First-principles data

formula & space group & system & functional & remark & result \\
\hline
gas-phase reaction Co(Me-amd)2 → Co(Me-amd) + Me-amd & - & Me-amd: N,N'-dimethylacetamidinato & a collision-limit estimate on ωB97M(2)//PBE0-D3(BJ) & not checked against measurements; a ground state's spin is unsure & log10 of the upper-bound first-order rate constant (s⁻¹) in the high-pressure limit at 200 °C -23.0; log10 of the upper-bound first-order rate constant (s⁻¹) in the high-pressure limit at 300 °C -15.4; log10 of the upper-bound first-order rate constant (s⁻¹) in the high-pressure limit at 400 °C -10.1 \\
NH$_2$ adsorbed on the Mo(321) surface precovered with 3.6 × 10^14 N(CH$_3$)$_2$/cm² & - & 1.11 nm² cell & rev-vdW-DF2 & this method missed its lab check on clean surfaces & E$_f$ (vs. NH$_3$(g), H$_2$(g)) -1.21 eV; change in E$_{ads}$ with respect to the pristine surface (positive = less strongly bound) 0.51 eV \\
amorphous ternary oxide containing gallium and zinc in a mole ratio of 2 to 1 & - & O atom (bonded to 2 Ga and 2 Zn; 2.88 Å from the defect) at interstitial H (charge -1; as a hydroxyl; nearest metals Ga at 2.2 Å, Ga at 2.2 Å, Zn at 2.4 Å, Ga at 2.9 Å and Ga at 3.1 Å) & DFT-r2SCAN & such values missed their lab check; a learned potential made the glass; metals trap two of the electrons & NQCC C_Q for ¹⁷O 2.50 MHz; asymmetry parameter η of the electric field gradient tensor 0.78 \\
adlayer of dmap on Al/Cu-terminated η2-CuAl(001) (axes b < c < a) & - & 1.23 nm² cell, dmap: 1-dimethylamino-2-propoxide & rev-vdW-DF2 & - & work function at an adsorbate density of 0.8 nm⁻² 3.37 eV; Bader net charge per adsorbed species (mean) at 0.8/nm² -0.98 e; work function at an adsorbate density of 1.6 nm⁻² 2.95 eV; Bader net charge per adsorbed species (mean) at 1.6/nm² -0.98 e; work function at an adsorbate density of 2.4 nm⁻² 2.57 eV; Bader net charge per adsorbed species (mean) at 2.4/nm² -0.96 e \\
reactant complex of the gas-phase abstraction Cu(P(CH3)3)(acac) + Cl → Cu(P(CH2)(CH3)2)(acac) + HCl & - & doublet; acac: acetylacetonate & PW6B95-D3(BJ)//ωB97X-D3(BJ) & not checked against measurements & H − H(separated reactants) at 298 K -236.5 kJ/mol \\
clean Pt(111) & - & ordered monolayer of the carboxylic acid C13H10O2 (R-COOH → RCOO* + ½ H2, R = biphenyl-4-yl), 5 molecules per nm², 2 per cell & rev-vdW-DF2 & - & ⟨N$_{bonds}$⟩ (molecule–surface) 2 per molecule; average O(molecule)–Pt(surface) bond distance 2.12 Å \\
bare anatase-phase TiO$_2$ (101) substrate & - & surface Ti atom (bonded to 5 O, and to N of the adsorbate; 0.7 Å below the adsorbate-free surface's top heavy atom) beside intact adsorbed NH3, coverage 0.86 per nm² & r2SCAN ΔSCF on r2SCAN+rVV10 geometries & less sure for a transition metal in a compound & titanium 2p3/2 core-electron binding energy shift (ΔCEBE) from the same level in the substrate 0.03 eV; Ti 2p3/2 CLS in the initial-state approximation, relative to the substrate peak -0.17 eV; core-hole screening contribution to the Ti 2p3/2 BE shift relative to the substrate signal 0.20 eV \\
reaction Ir(MeCp)(chd)* + O* → Ir(chd)* + cyclo[C(CH3)(O)CHCHCHCH]* on Ir(111) precovered with 7.4 O per nm² & - & 1.61 nm² cell, chd: 1,3-cyclohexadiene & rev-vdW-DF2 & this method missed its lab check on clean surfaces' barriers; an adsorbed state may be short-lived; the path may rise further; only an estimate, as no saddle converged & E$_a$ relative to separately adsorbed reactants 2.06 eV \\
SiI$_4$ on clean monoclinic HfO$_2$($\bar{1}$11) & - & coverage 0.76 per nm², intact & r2SCAN+rVV10 & not checked against measurements; at best metastable, as a reacted form is lower in r2SCAN+rVV10 & adsorption energy, negative when adsorption is favourable -1.10 eV \\
amorphous In-Zn oxide (In:Zn = 1:5) & - & Zn atom (bonded to 4 O; 3.77 Å from the defect) at an O vacancy with one H 2.6 Å away (charge +1; as H on metal; the missing O was bonded to 1 In and 3 Zn; the metals nearest to the vacant site are Zn at 2.4 Å, Zn at 2.6 Å, Zn at 2.7 Å, In at 2.9 Å and Zn at 3.1 Å) & LAK on r2SCAN geometries & such values missed their lab check; a learned potential made the glass; includes a lasting rearrangement of the glass; the sign means little, as η is near 1 & electric quadrupole interaction constant C_Q(⁶⁷Zn) -16.7 MHz \\
C$_2$H$_5$ on Cl-precovered Ru(0001) (5.9 Cl/nm²) & - & 1.02 nm² cell & rev-vdW-DF2 & this method missed its lab check on clean surfaces & E$_f$ (vs. CH$_4$(g), H$_2$(g)) 1.12 eV; change in E$_{ads}$ with respect to the pristine surface (positive = less strongly bound) 0.38 eV \\
β-Si$_3$N$_4$(0001) with 6.0 NH$_2$/nm² and 6.0 NH/nm² & - & band of the wag of NH2 bonded to Hf and Si (mixed with the twist of NH2 bonded to Hf and Si; the higher in wavenumber of 2 such; one mode per cell) at the reacting site before the step N-H* + N-Hf(NH2)3* → (N)2Hf(NH2)2* + NH3 (earlier: HfCl4 binds at N-H and loses Cl as HCl, then NH3 replaces the grafted group's Cl with NH2, releasing HCl (three times)), 1.5 nm² cell & rev-vdW-DF2 & not checked against measurements & IR intensity per cell with the field normal to the surface 16 km/mol \\
bulk BAs (F-43m) in which Ge substitutes for 6.25% of the As (N_Ge = 2.3×10²¹ cm⁻³) & - & periodic array of neutral dopants, at the undoped r2SCAN lattice, no spin-orbit coupling & LAK on r2SCAN geometries & not checked against measurements & ΔE$_V$ on doping (host-core aligned) 0.248 eV; fraction of spectral weight preserved at the valence band edge 96 %; germanium character of the valence band edge 6.7 %; conduction-band shift ΔE$_c$ relative to the undoped crystal, aligned at the host cores 0.150 eV; Bloch character retained by the conduction band edge 99 %; Ge-projected weight of the conduction-band edge 2.5 % \\
diamond cubic elemental silicon & Fd$\bar{3}$m & substitutional Te complexed with substitutional Ge, charge +1, spin 1/2, about C3v symmetry, nucleus: Te with 3 Si at 2.63 to 2.64 Å and 1 Ge at 2.73 Å, part of the defect, 2.73 Å from the atom with the most spin & PBEsol on HSE06 geometries & probably depends on the cell's size; sensitive to the k-mesh & net unpaired spin inside the atomic Voronoi polyhedron 0.024 electrons \\
4H-SiC (P63mc) with Be on 6.25% of the C sites (3.0×10²¹ cm⁻³) & - & periodic array of neutral dopants, site beside 4 Si (quasi-cubic), at the undoped r2SCAN lattice, site symmetry 3m, no spin-orbit coupling & TASK on r2SCAN geometries & not checked against measurements; another form is close in energy, and other methods may prefer it; the valence band edge is ill-defined & computed centroid of the majority-spin Be p-derived in-gap level, measured from the valence band maximum 0.75 eV; computed E − E$_V$ at the bottom of the majority-spin Be p gap level 0.13 eV; computed maximum energy of the majority-spin Be p-derived gap states above the VBM 1.13 eV; fractional occupation of the in-gap Be p level in the majority spin channel 97 %; Be projection of the majority-spin Be p-like in-gap band 29 % \\
the aqueous cleavage of the Si-C bond of Si(OH)3-CH3 (a cluster model of a low-k organosilicate) by acid hydrolysis with H3O⁺ & - & no further explicit waters, etchant at 1 mol/L, direct path with no adduct & DLPNO-CCSD(T)/CBS//B3LYP-D4 plus ωB97M-V/SMD solvation & this method missed its lab check; a structure keeps a stray imaginary mode; with so few waters the barrier may be far off & Δ‡G at 25 °C (greatest increase from the reactants or any preceding local minimum) 134.1 kJ/mol; log10 of the Eyring rate constant per bond (s⁻¹) at 25 °C and 1 M etchant -10.7 \\
the reaction AlBr2Cl* → AlBrCl* + Br* on Al-terminated D023-ZrAl3(110) & - & - & r2SCAN+rVV10//rev-vdW-DF2 & this method puts whole depositions too far uphill & reaction energy for separately adsorbed reactants and products -0.08 eV \\
atomic N on the Al-terminated γ-TiAl(110) surface & - & indices of the four-atom cell, 1.5 N atoms/nm², most stable site & rev-vdW-DF2 & - & z(N) − z(top atoms of clean surface) -0.06 Å; distance between N and the closest Ti atom 1.95 Å; distance between N and the closest Al atom 1.97 Å; QTAIM charge of N -1.95 e \\
Ti(N(CH3)2)2Cl2 adsorbed on Al-terminated Al3Ti(110) precovered with 8.6 Cl per nm² & - & 1.4 nm² cell & RPBE//rev-vdW-DF2 & the same calculation in rev-vdW-DF2 missed its lab check on clean surfaces; the surface itself rearranges; may include a further rebuilding of the surface; the layer is metastable & surface binding energy of the adsorbate, E$_b$ (negative if bound) 0.31 eV \\
decomposition of adsorbed Al(acac)(N(CH$_3$)$_2$)2 to adsorbed Al(acac)(N(CH$_3$)$_2$) and adsorbed N(CH$_3$)$_2$ on the Al/Ru-terminated (110) surface of RuAl & - & acac: acetylacetonate & rev-vdW-DF2 & this method missed its lab check & E$_{TS}$ − E$_{IS}$, with the adsorbed reactant as initial state 0.89 eV; transition-state energy referenced to the vapor-phase reactant -2.07 eV \\
monoclinic HfO2(001) on amorphous SiO2 & - & O atom (bonded to 3 Hf at 2.05 to 2.14 Å; 0.4 Å from the defect's centre; 3.2 Å into the monoclinic HfO2 from the interface) at an O vacancy (charge +2; 3.5 Å into the monoclinic HfO2 from the interface) in a stack & DFT-HSE06 & one small model of the interface; atoms move off their sites; the defect has rebonded away from its first site & ground-state O partial charge from intrinsic atomic orbitals -0.78 e \\
Ga$_2$O$_3$ (amorphous) & - & O atom (bonded to 3 Ga; 3.07 Å from the defect) at interstitial H (charge -1; as H on metal; nearest metals Ga at 1.5 Å, Ga at 2.6 Å, Ga at 3.4 Å, Ga at 3.4 Å and Ga at 3.5 Å) & HSE06 on r2SCAN geometries & such values missed their lab check; a learned potential made the glass; usually not the lowest form at this charge & NQCC C_Q for ¹⁷O 6.31 MHz \\
boron nitride (BN) & F$\bar{4}$3m & K replacing B & r2SCAN with HSE06 band edges & not converged with the cell's size; may be too deep; the host's gap may be too narrow & ε(1+/2+) − E$_v$ 1.05 eV; E$_c$ − ε(1+/2+) 4.74 eV \\
rhombohedral LaAlO3 & R-3c & N on O's site, net spin 1 μB at charge +2 and 2 μB at charge +1, in a metastable form at charge +1 & HISS & one charge is never the lowest (negative U); from an extrapolated curve; such barriers missed their lab check, and real ones can be far lower & classical e⁻ capture barrier (CCD curve crossing, q$_{initial}$ = +2) 0.08 eV; Marcus barrier for electron capture in charge state +2 0.08 eV; Marcus hole-capture barrier, q = +1 2.15 eV \\
a 5-atom Mn cluster on bare GaAs(110) & - & lowest form found, unreacted with the surface & rev-vdW-DF2 & the same calculation in r2SCAN+rVV10 missed its lab check; a larger cell may hold a lower, longer shape; the flat form isn't level & energy gain per atom on clustering of isolated adatoms (positive if clustering is favorable) 0.29 eV; binding energy per atom relative to free atoms (positive = bound) 2.44 eV \\
B4 zinc(II) oxide & - & Ag replacing Zn, charge -1, no free-carrier scattering, 1e20 defects/cm³, averaged over directions & r2SCAN + T-matrix and Boltzmann transport & this method missed its lab check on dopants that give free carriers; the defect's scattering is probably a little low; rough, as an atom is too loosely held to be harmonic & reduction in lattice thermal conductivity at 300 K 44 %; increase in inverse thermal conductivity at 300 K 17 m K/kW \\
amorphous In-Ga-Zn oxide (In:Ga:Zn = 3:2:1) & - & Ga atom (bonded to 4 O; to 6 O without the defect; 2.57 Å from the defect) at an O vacancy holding one H (charge +1; as H on metal; the missing O was bonded to 1 In, 2 Ga and 1 Zn; nearest metals Ga at 1.9 Å, In at 2.4 Å, Zn at 2.5 Å, Ga at 2.6 Å and Ga at 3.5 Å) & HSE06 on r2SCAN geometries & such values missed their lab check; a learned potential made the glass & ⁷¹Ga C_Q -20.9 MHz \\
the reaction Si2Cl6* → 2 SiCl3* on Ni/Si-terminated NiSi(111) precovered with 1.9 (EtCp) per nm² & - & 1.54 nm² cell & RPBE//rev-vdW-DF2 & a lower path, on which other bonds change too, may exist; no saddle, and the path may rise further; the reactant is unbound in this method, so this means little & forward barrier on the proposed reaction coordinate, measured from the adsorbed reactant 2.15 eV \\
GaN(0001), with OH on three in four of the top Ga atoms and H2O on the rest & - & C atom (in C6H8N, which has no bond to the surface; bonded to H and 2 C; one of 5 alike) of reacted aniline (turned into C6H8N (with H from the slab, with no bond to the surface)), coverage 0.95 per nm² & r2SCAN ΔSCF on r2SCAN+rVV10 geometries & its lab check passed, but had no case like this; the slab has an unscreened polarization field; the surface is metastable, as it has a lower form; the slab's own field lowers the top's lines by roughly 0.2 eV against the substrate's; other products may be lower & C 1s BE (vs. E$_{vac}$ of the adsorbate-free surface, one-point calibration to experiment) 290.24 eV \\
clean Si-Co-Si trilayer-terminated CoSi$_2$(111) & - & surface Si atom (bonded to 3 Co and 2 Si, and to Cl of the adsorbate; 0.1 Å below the adsorbate-free surface's top heavy atom; one of 2 alike) beside intact adsorbed SnCl4, coverage 0.91 per nm² & RPBE ΔSCF on r2SCAN+rVV10 geometries & its lab check passed, but had no case like this; partly dissociated, with a bond stretched by over 18%; at best metastable, as a reacted form is lower & binding energy of the Si 2p3/2 photoemission line (zero at the Fermi level, calibrated using one measured line) 99.42 eV; silicon 2p3/2 core-electron binding energy shift (ΔCEBE) from the same level in the substrate -0.08 eV \\
TiSi2 & Fddd & Be on Ti's site, rich limits set by the pure elements or spontaneous vacancies, ignoring other compounds & RPBE on r2SCAN geometries & not checked against measurements & solution energy of Be under Ti-rich conditions, relative to bulk Be 3.66 eV; solution energy of Be under Si-rich conditions, relative to bulk Be 2.11 eV \\
monoclinic HfO$_2$(010) with platinum(111) top and bottom electrodes & - & Pt atom (bonded to 1 H at 1.58 Å and 9 Pt at 2.68 to 3.08 Å; bonded to the added H; in the electrode's outer plane) at H on O's site (1.7 Å into the monoclinic HfO2(010) from the electrode's outer plane) in a stack & PBEsol ΔSCF on r2SCAN geometries & atoms' shifts narrowly missed their lab check; one small model of the interface & Pt 4f core-electron binding energy (CEBE) minus its mean inside the electrode without the defect 0.61 eV; initial-state part of ΔE$_B$(Pt 4f) w.r.t. the mean E$_B$ of interior electrode sites with the defect absent 0.25 eV; final-state (FS) part of the platinum 4f photoemission shift from the average line inside the electrode before the defect is introduced 0.36 eV \\